Calculated properties

| Formula | Symmetry | Method | Mass density [g/cm³] | ΔE vs. competing phases [meV/atom] | E_coh per atom [eV/atom] |
|---|---|---|---|---|---|
| In₂SbAs | P2₁2₁2₁ | r²SCAN+rVV10 | 5.37 | 91 | 2.98 |